| Crystal | Symmetry | Theory | Elastic Debye temperature [K] |
|---|---|---|---|
| P2TaV | Pmc2_1 | DFT (PBEsol) | 511.8 |